crystal  system  functional  remark  minimum segregation energy over all sites, relative to the most stable bulk Rh site (negative if bound) [eV]
Co at the Σ7 (321)[-111] symmetric tilt grain boundary in fcc Rh  1.23 solute atoms per nm²  DFT-r2SCAN  this method missed its lab check  -0.22